DFT results

r2SCAN meta-GGA gives Sc3Ru2Ir (#164) a formation energy of -0.78 eV per atom.

r2SCAN+rVV10 gives CsCeFeSe3 (#63) a formation energy of -1.46 eV per atom.